Simulation summary

- MnAu2Zn [Fm-3m], (110) surface, 6.6 Å film: HSE06 (remark: doubtful: it includes the strain energy of another functional's geometry) surface energy σ 0.92 J/m²
- RuIr₃ [Pm3̄m, No. 221], (111) slab, 4.4 Å thick film: PET-MAD-S 1.6 (machine-learned potential) surface energy σ 2.48 J/m²
- CaNiSb2 [P4/nmm], (100) surface, 8.6 Å film: HISS (remark: doubtful: it includes the strain energy of another functional's geometry) surface energy σ 0.55 J/m²
- Zr6IrCu5 [Cmmm], (010) surface, 6.8 Å film: r2SCAN+SOC (remark: doubtful: it includes the strain energy of another functional's geometry) surface energy σ 1.80 J/m²
- GaAl₂P₃ [C222₁, No. 20], (110) slab, 10.4 Å thick film: r2SCAN+SOC (remark: doubtful: it includes the strain energy of another functional's geometry) surface energy σ 1.68 J/m²
- W₃Mo₃Al₂ [R32, No. 155], (101̄0) slab, 8.1 Å thick film: HSE06 (remark: doubtful: it includes the strain energy of another functional's geometry) surface energy σ 3.23 J/m²
- Ca₃Ag₂Zn [Cmmm, No. 65], (100) slab, 12.8 Å thick film: PBEsol surface energy σ 0.69 J/m²
- Ra₂Sn [Fm3̄m, No. 225], (110) slab, 9.0 Å thick film: PET-MAD-S 1.6 (machine-learned potential) surface energy σ 0.40 J/m²
- MnRh2Ga [Fm-3m], (110) surface, 6.3 Å film: r2SCAN+rVV10 surface energy σ 2.25 J/m²
- Sc2Ir3Zn [P-3m1], (10-10) surface, 11.5 Å film: optB86b-vdW (remark: doubtful: it includes the strain energy of another functional's geometry) surface energy σ 2.34 J/m²
- Ta₃MnRu₂ [P4/mmm, No. 123], (110) slab, 8.6 Å thick film: r2SCAN-L (remark: doubtful: it includes the strain energy of another functional's geometry) surface energy σ 2.44 J/m²
- Ba2HgAsSb [P21/m], (100) surface, 15.3 Å film: vdW-DF3-opt1 (remark: doubtful: it includes the strain energy of another functional's geometry) surface energy σ 0.40 J/m²